Compound	Symmetry	Method	Total magnetic moment per atom [μB/atom]
Hf2Ti3RhSb3	P63/mcm	PBEsol	0.00
Be2GeO4	P21/c	r2SCAN	0.00
Tl3AsSe3	R3m	r²SCAN+rVV10	0.00
ordered CaSn0.5Si0.5O2I	P-1	r2SCAN	0.00
LiB3O5	P21	r2SCAN	0.00
CuPt2O3	Cccm	r²SCAN+rVV10	0.00
SrLaMgTaO6	Pc	HSE06	0.00
ordered Cs2Mg1.5Hg1.5Te4	I222	r²SCAN+rVV10	0.00
Ca2BeN2	I4/mmm	r2SCAN	0.00
Rb2CdZn2GeTe6	C2/c	r2SCAN	0.00
ZnMoO4	P2/c	r²SCANh	0.00
Li4Bi2O	Cmmm	vdW-DF3-opt2	0.00
Ta3VO8	Cmmm	r2SCAN	0.00
U4PdGa12	Im-3m	r2SCAN	0.00
InSiPSe	P63mc	r²SCAN+rVV10	0.00
perovskite BaZrS3	Pnma	r²SCAN+rVV10	0.00
KNiOF2	P42/mmc	r2SCAN	0.00
Mn2PN3	Cmc21	r2SCAN	0.00
Cu3SeS2	Imm2	r2SCAN	0.00
wurtzite AlAs	-	r²SCAN+rVV10	0.00
BaCuAs2O7	P21/c	r²SCAN+U	0.00
cubic ReO3	-	r2SCAN	0.00
TlAgTe	Pnma	r²SCAN+rVV10	0.00
MgSn6O12	R-3	r2SCAN	0.00